Calculated properties

Task: estimate the LAK on r2SCAN geometries result for an O atom (bonded to 2 In and 2 Zn; 2.92 Å from the defect) at an O vacancy holding one H (charge +1; as H on metal; the missing O was bonded to 2 In, 1 Ga and 1 Zn; nearest metals In at 1.8 Å, Zn at 2.2 Å, Ga at 2.2 Å, In at 2.5 Å and Zn at 3.4 Å) in a-InGaZnO (In:Ga:Zn = 1:3:6) (remark: such values missed their lab check; a learned potential made the glass; includes a lasting rearrangement of the glass).
Answer: quadrupole coupling C_Q of ¹⁷O -1.00 MHz

Q: What does ωB97M-V/SMD//B3LYP-D4 give for the first intermediate in the aqueous cleavage of the Si-N bond of Si(NHSiH3)(OH)2-NHSiH3 (a cluster model of silicon nitride) by acid hydrolysis with H3O⁺ (3 further explicit waters, etchant at 1 mol/L, associative path; at this point: adduct)?
A: The Si-N Wiberg bond order (bond to the leaving group) is 0.74, the intrinsic atomic orbital charge on the central Si is 1.81 e and the intrinsic atomic orbital charge on the leaving N is -1.18 e.

Task: estimate the r²SCAN result for the fcc Cu(111) / 6 atomic planes of Ta-terminated anti-CdI2-type Ta2N(0001) / fcc Cu(111) junction (listed from the bottom up, matched at 13:9:13 surface cells, strained by up to 0.8%, each crystal's close-packed rows turned from the last one's by 14° then 14°, the two leads aligned) (remark: an idealized interface).
Answer: net Bader charge per area of the lower Cu -4.2 e/nm², net Bader charge per area of the Ta2N 8.4 e/nm² and net Bader charge per area of the upper Cu -4.2 e/nm²

Task: estimate the ωB97M-V//ωB97X-D3(BJ) (ωB97X-V for some structures) result for the gas-phase addition WOF4 + NH3 → W(NH2)(OH)F4.
Answer: Eckart tunneling factor at the highest transition state (100 °C) 1.9, Eckart tunneling factor at the highest transition state (200 °C) 1.5, Eckart tunneling factor at the highest transition state (300 °C) 1.3 and Eckart tunneling factor at the highest transition state (400 °C) 1.2

Task: estimate the scalar-relativistic r2SCAN result for a single gas-phase pair of neutral Sc and Ru atoms (lowest electronic state found, spin-unrestricted).
Answer: expectation value of S² (1.2 Å apart) 0.75, expectation value of S² (1.3 Å apart) 0.75, expectation value of S² (1.4 Å apart) 0.75, expectation value of S² (1.5 Å apart) 0.75, expectation value of S² (1.6 Å apart) 0.75 and expectation value of S² (1.8 Å apart) 0.76

Q: What does B2GP-PLYP-D3(BJ)//ωB97X-D3(BJ) give for the gas-phase dissociative ionization e⁻ + TeH(iPr) → TeH⁺ + iPr + 2 e⁻ (remark: not checked against measurements)?
A: The thermochemical threshold energy at 0 K is 11.01 eV.

Q: What does PBE0-D3(BJ) give for the gas-phase reaction VH4 + H2O → VH3(OH) + H2 (remark: not checked against measurements)?
A: The reaction enthalpy at 298 K is -175.0 kJ/mol and the reaction entropy at 298 K and 1 bar is -11 J/(mol K).

Task: estimate the r2SCAN+rVV10 result for one Sc atom on free-standing monolayer GaS with one S vacancy in the upper face (remark: not checked against measurements; a trap on the path costs more to leave; from below, a trap on the path costs more to leave; leaving the opening costs more).
Answer: barrier to pass through the sheet from where it lands (from above) 1.60 eV and barrier to pass through the sheet from where it lands (from below) 0.81 eV

Q: What does HISS + transition-state theory with a kT/h prefactor give for a near-interface Si dangling bond with three Si back-bonds at SiO2/Si(001) in model 3 (0.8 Å into the Si from interface 2, total charge -1, reaction: Si-H + H in a bond of the channel → bare Si + H2) (remark: one path at one site in one model; the bonds that change differ from those named; the reactants have a lower arrangement; the same calculation in HSE06 missed its lab check)?
A: The log10 of the zero-point-corrected forward rate per second (at 125 °C) is 0.9 and the log10 of the zero-point-corrected forward rate per second (at 400 °C) is 6.0.

Q: What does HSE06 give for polar orthorhombic (Pca21) HfO2 with Sr on 6.25% of the cation sites and compensating vacancies on 3.12% of the O sites (stress-free, one quasi-random Hf30Sr2O62 cell) (remark: not checked against measurements)?
A: The mean optical permittivity is 4.31.

Task: estimate the HSE06 result for F on C's site next to a vacancy of Si in 4H-SiC (space group P63mc) (in its lowest form at each charge) (remark: not checked against measurements).
Answer: change in formation energy at a hydrostatic volume change of -1.5% (charge -1, Fermi level at the valence band top) 85 meV, change in formation energy at a hydrostatic volume change of +1.5% (charge -1, Fermi level at the valence band top) -103 meV, change in formation energy at -2% biaxial strain in the (001) plane (charge -1, Fermi level at the valence band top) 25 meV, change in formation energy at -1% strain under uniaxial stress along [100] in the most favourable orientation (charge -1, Fermi level at the valence band top) -45 meV and change in formation energy at +1% strain under uniaxial stress along [100] in the most favourable orientation (charge -1, Fermi level at the valence band top) -88 meV

Task: estimate the r²SCAN result for an O atom (bonded to 1 In and 2 Ga; to 1 In, 2 Ga and 1 Zn without the defect; 2.48 Å from the defect) at an O vacancy (charge 0; the missing O was bonded to 2 In and 1 Ga; nearest metals In at 2.2 Å, In at 2.3 Å, Ga at 2.9 Å, In at 3.0 Å and Zn at 3.4 Å) in a-InGaZnO (In:Ga:Zn = 2:3:1) (remark: not checked against measurements; a learned potential made the glass; it may ionize in a larger cell; with the core hole its sign may differ).
Answer: initial-state O 1s binding-energy shift (relative to its element's mean in the defect-free film) 0.40 eV and initial-state O 1s binding-energy shift (relative to the same atom without the defect) 0.22 eV